Simulation summary

Task: estimate the r2SCAN result for the (12-1) surface of Sr3Ir2O8 (space group P21/m).
Answer: surface energy σ 0.8 J/m²